First-principles data

one-shot HSE06 on r²SCAN+rVV10 orbitals and geometries run on slab model of the antipolar orthorhombic Pbca Hf0.5Zr0.5O2 (100) surface (free-standing, 5 cation layers), hkl relative to a 10.0 Å × 5.2 Å × 5.1 Å cell, alternating Hf and Zr cation planes, unpassivated (remark: not checked against measurements; the k-mesh can miss a band edge) finished: depth of the bulk conduction band minimum below the higher of the two surface vacuum levels = 3.16 eV, bulk-referenced electron affinity (lower-vacuum-level side) = 2.87 eV
one-shot HSE06 on r²SCAN+rVV10 orbitals and geometries run on vacuum-separated HfO2 (010) slab containing 6 cation planes and constructed from the non-centrosymmetric orthorhombic structure (space group Pca2_1), polar c axis, 1×2 supercell, clean surfaces (remark: not checked against measurements; the k-mesh can miss a band edge) finished: electron affinity (EA) based on the bulk conduction band edge, averaged over the top and bottom surfaces = 2.34 eV
HSE06 on r²SCAN+rVV10 geometries run on t-ZrO2 (001) slab in vacuum (P42/nmc, 2 cation layers), indexing cell: 3.6 × 3.6 × 5.2 Å, in-plane lattice: relaxed, reference area: as cut, surfaces: bare (remark: not checked against measurements; the k-mesh can miss a band edge) finished: electron affinity (EA) based on the bulk conduction band edge, averaged over the top and bottom surfaces = 2.95 eV